Computed values

r2SCAN run on SrLaAl(11-24) surface (P63/mmc) finished: workfunction = 2.74 eV